Computed values

Task: estimate the r2SCAN+rVV10 result for the reaction Ga(CH3)2* + H* → GaCH3* + CH4(g) (elimination from an adsorbed fragment; the group's CH3 leaves with the other site's H, and its Ga atom bonds to that site) at two bonded surface atoms (Si-Ga(CH3)2 and Si-H) on otherwise H-terminated Si(110) (cell area 1.25 nm²).
Answer: transition-state shift in the cell's outward dipole with respect to the surface before the reaction step 0.28 e Å, Hirshfeld charge on the reacting Si atom in the transition state -0.05 e, Hirshfeld charge on the reacting H atom in the transition state 0.00 e, Hirshfeld charge on the reacting Ga atom in the transition state 0.34 e, Hirshfeld charge on the reacting C atom in the transition state -0.18 e and difference in surface-normal dipole per cell, reacted surface without any gaseous product minus the step's starting surface (positive towards the vacuum) 0.19 e Å

Task: estimate the r2SCAN+rVV10 result for the etch step (*O)Si(OH)3 + H2O(g) + H2O(g) → *OH + H2O(g) + Si(OH)4(g) (H2O breaking the last Si-O back bond, with a second H2O as the proton's relay; once the site has reacted with 2 H2O) on amorphous SiO2 with 4.1 OH per nm² (at the Si that starts bonded to O at 1.62, O at 1.63, O at 1.63 and O at 1.63 Å, whose 1.63 Å bond breaks, 1.45 nm² cell) (remark: one patch of a glass that a learned potential made; one site of one small amorphous model; the saddle may be that of another motion; the surface is metastable, as it has a lower form).
Answer: difference in outward supercell dipole between the transition state and the starting surface (TS minus surface) -0.13 e Å

Task: estimate the r2SCAN+rVV10 result for the etch step (*Ge)GeF3 → *GeF + GeF2(g) (GeF2 leaving; once the site has reacted with 2 HF) on Ge(100)-(2×1):H with one H per dimer atom (cell area 1.28 nm²).
Answer: difference in outward supercell dipole between the transition state and the starting surface (TS minus surface) -0.18 e Å and Hirshfeld charge on the reacting F atom at the transition state -0.21 e

Q: What does r2SCAN+rVV10 give for the etch step (*N)3Si(OH) + H2O(g) → (*N)2Si(OH)2 + *NH (H2O breaking the Si-N back bond, with a neighbouring group of the surface as the proton's relay) on amorphous Si3N4 with NH2 and NH surface densities of 4.3 and 4.3 nm⁻² (at the Si atom initially bonded to one O (1.65 Å) and three N (1.73, 1.78, 1.79 Å), 1.73 Å bond cleaved, 1.16 nm² surface cell) (remark: its edge-sharing tetrahedra may be unusually reactive; one patch of a glass that a learned potential made; one site of one small amorphous model; the surface is metastable, as it has a lower form)?
A: The Δμz per cell (surface with adsorbed products − initial surface, z pointing out of the surface) is -0.10 e Å.